Compound, Symmetry, Case, Method, Remark, Maximum zone-center phonon frequency (no LO-TO splitting) [cm⁻¹]
SnC, "P3m1, trigonal", +0.8% isotropic strain within the (0001) plane, GGA-PBEsol, without LO-TO splitting, 646